Calculated properties

formula  space group  method  remark  net magnetization [μ_B/atom]
CePtZn  #62  r²SCAN  the magnetic order is undecided  0.34
Cu₂ZnIn₂S₅  #8  r²SCAN  -  0.00
BiMn₂O₂(PO₄)  #62  r2SCAN+U  -  0.00
PbTi2O6  Pbcn  r2SCANh  -  0.00